Simulation summary

r2SCANh gives LiCaFeF6 (P-31c) a computed bandgap energy of 4.59 eV. DFT (r2SCAN) gives Zr6FeSb2 (P-62m, #189) a density ρ of 7.26 g/cm³, a ΔE vs. competing phases of -4 meV atom⁻¹, an E_coh per atom of 5.42 eV atom⁻¹ and a density of states at the Fermi level of 0.64 per eV per atom.